DFT results

## Ba2ZrTiO6 (P4mm), -1.5% biaxial strain parallel to (001)
PBEsol results
energy relative to the unstrained cell: 7.053 meV/atom
mean in-plane stress, positive in tension: -5.340 GPa

## Mg2MnRhNi4C2 (I4/mmm)
PET-OMat-S (machine-learned potential) results
remark: not the ground state
lowest optical phonon at the zone centre (negative if imaginary): 96.91 cm⁻¹

## LaH3 (lanthanum trihydride) (Fm-3m)
PBE+D3 results
volume: 10.5 Å³/atom

## HgZnTe2 (R3m)
PW91 results
volume: 33.0 Å³/atom